Q: What does the study of a defect (r²SCAN, against HSE06's band edges) give for Ga_i in orthorhombic Sr2GeO4 (Pna21, orthorhombic)?
A: The defect's formation energy in mid-gap, under the growth that favours it is 2.38 eV and the interstitial's formation energy in mid-gap, from its element is 2.14 eV.

Task: estimate the the study of a defect (r²SCAN+rVV10, against HSE06's band edges) result for Co_i in rhombohedral As2Te3.
Answer: defect's formation energy in mid-gap, under the growth that favours it 1.99 eV and interstitial's formation energy in mid-gap, from its element 0.77 eV

Task: estimate the the study of a defect (r²SCAN, against HSE06's band edges) result for C_i in trigonal Dy2O3 (P-3m1, trigonal).
Answer: defect's formation energy in mid-gap, under the growth that favours it 5.11 eV and interstitial's formation energy in mid-gap, from its element 5.11 eV

Q: What does the study of a defect (r²SCAN, against HSE06's band edges) give for Na_i in orthorhombic SrNb8O14 (Pbam, orthorhombic)?
A: The defect's formation energy in mid-gap, under the growth that favours it is 1.12 eV and the interstitial's formation energy in mid-gap, from its element is -0.10 eV.

Q: What does the study of a defect (r²SCAN, against HSE06's band edges) give for C on P's site in CuAu-ordered InGaP2 (P-4m2)?
A: The defect's formation energy in mid-gap, under the growth that favours it is 1.96 eV.

Q: What does the study of a defect (r²SCAN, against HSE06's band edges) give for Cu_i in orthorhombic ZnGeN2 (Pna21, orthorhombic)?
A: The defect's formation energy in mid-gap, under the growth that favours it is 3.81 eV and the mid-gap cost of interstitial Cu from its element is 3.43 eV.

Q: What does the study of a defect (r²SCAN+rVV10, against HSE06's band edges, with one trapped carrier's self-interaction removed) give for Cu_Mg in tetragonal Mg2CdZn2Te5 (I-4m2, tetragonal)?
A: The defect's formation energy in mid-gap, under the growth that favours it is 0.17 eV and the defect's formation energy in mid-gap on its cheapest site, under the growth that favours it is 0.17 eV.

Q: What does the study of a defect (r²SCAN, against HSE06's band edges) give for O_i in o-Zr3N4?
A: The defect's formation energy in mid-gap, under the growth that favours it is 3.88 eV and the interstitial's formation energy in mid-gap, from its element is -0.24 eV.

Q: What does the study of a defect (r²SCAN, against HSE06's band edges) give for interstitial Fe in Al2Si2O7 (C2/c)?
A: The defect's formation energy in mid-gap, under the growth that favours it is 3.31 eV and the interstitial's formation energy in mid-gap, from its element is 3.31 eV.

Q: What does the study of a defect (r²SCAN, against HSE06's band edges) give for Fe on Ge's site in GeSiS4 (I-4)?
A: The defect's formation energy in mid-gap, under the growth that favours it is 0.95 eV.

Task: estimate the the study of a defect (r²SCAN, against HSE06's band edges) result for interstitial N in InTa7O19 (P-6c2).
Answer: defect's formation energy in mid-gap, under the growth that favours it 2.22 eV and interstitial's formation energy in mid-gap, from its element 1.19 eV

Q: What does the study of a defect (r²SCAN+rVV10, against HSE06's band edges) give for interstitial Pd in HgIn4As4Se (R3m)?
A: The defect's formation energy in mid-gap, under the growth that favours it is 1.82 eV and the interstitial's formation energy in mid-gap, from its element is 0.74 eV.

Q: What does the study of a defect (r²SCAN, against HSE06's band edges) give for N_i in tetragonal ordered Sn0.5Ge0.25Si0.25 (I-42d, tetragonal)?
A: The defect's formation energy in mid-gap, under the growth that favours it is 3.68 eV and the interstitial's formation energy in mid-gap, from its element is 1.43 eV.

Q: What does the study of a defect (r²SCAN+rVV10, against HSE06's band edges) give for Co_V in beta-V2O5?
A: The defect's formation energy in mid-gap, under the growth that favours it is 2.83 eV.

Q: What does the study of a defect (r²SCAN, against HSE06's band edges) give for Mg_i in rhombohedral ordered ZnSe0.25S0.75 (R3m, rhombohedral)?
A: The defect's formation energy in mid-gap, under the growth that favours it is 2.19 eV and the interstitial's formation energy in mid-gap, from its element is 0.80 eV.

Task: estimate the the study of a defect (r²SCAN+rVV10, against HSE06's band edges) result for Ru on Mg's site in zinc-blende MgSe (F-43m).
Answer: defect's formation energy in mid-gap, under the growth that favours it 2.74 eV

Task: estimate the the study of a defect (r²SCAN+rVV10, against HSE06's band edges) result for Sn_Se in 2H-WSe2.
Answer: defect's formation energy in mid-gap, under the growth that favours it 2.29 eV

Q: What does the study of a defect (r²SCAN, against HSE06's band edges) give for Bi_S in monoclinic Ag2Ga2SeS3 (C2, monoclinic)?
A: The defect's formation energy in mid-gap, under the growth that favours it is 1.76 eV and the defect's formation energy in mid-gap on its cheapest site, under the growth that favours it is 1.74 eV.

Task: estimate the the study of a defect (r²SCAN+rVV10, against HSE06's band edges) result for Au_Ge in layered monoclinic GeS2.
Answer: defect's formation energy in mid-gap, under the growth that favours it 1.86 eV

Task: estimate the the study of a defect (r²SCAN+rVV10, against HSE06's band edges) result for interstitial C in Cd2SnGeAs4 (I-4).
Answer: defect's formation energy in mid-gap, under the growth that favours it 4.06 eV and interstitial's formation energy in mid-gap, from its element 4.06 eV

Q: What does the study of a defect (r²SCAN, against HSE06's band edges) give for Si_Te in chalcopyrite CuAlTe2?
A: The defect's formation energy in mid-gap, under the growth that favours it is 1.87 eV.

Q: What does the study of a defect (r²SCAN, against HSE06's band edges) give for Ag_Al in tetragonal Al4C2SeS (I-4, tetragonal)?
A: The defect's formation energy in mid-gap, under the growth that favours it is 3.90 eV.

Task: estimate the the study of a defect (r²SCAN, against HSE06's band edges) result for Co_Ga in monoclinic Ga2Ti2O7 (P21/c, monoclinic).
Answer: defect's formation energy in mid-gap, under the growth that favours it 0.56 eV

Task: estimate the the study of a defect (r²SCAN, against HSE06's band edges) result for Ag_i in orthorhombic In2WO6 (P212121, orthorhombic).
Answer: defect's formation energy in mid-gap, under the growth that favours it 2.24 eV and mid-gap cost of interstitial Ag from its element 2.24 eV